Simulation summary

With LAK on r2SCAN geometries, we obtain for GaAlAs2 (P-4m2) with a substitutional Se concentration of 3.4×10²⁰/cm³ (1.56% of As lattice sites) (ordered-alloy model without spin-orbit coupling, periodic arrangement of neutral dopant atoms, undoped bulk r2SCAN cell dimensions) (remark: the same calculation in HSE06 missed its lab check) a calculated change in the band gap (undoped host with as many electrons in jellium) of -0.002 eV.

Calculations on a supported Sn4 cluster on the bare (10-10) facet of ZnO in the wurtzite (B4) structure (most stable of the structures adsorbed flat) with r2SCAN+rVV10 yield a shortest Sn-Sn distance within the cluster of 2.86 Å, a shortest distance to a surface O atom of 2.20 Å, a net Bader charge on the cluster of 1.17 e, a net Hirshfeld spin moment on the cluster of 0.0 μB and an adhesion energy against the free cluster frozen in this shape (positive if bound) of 5.66 eV.